{"formula": "tetragonal AgGa2AsSe2", "sg": "I-4m2, No. 119", "xc": "r2SCAN", "bulk modulus [GPa]": 61}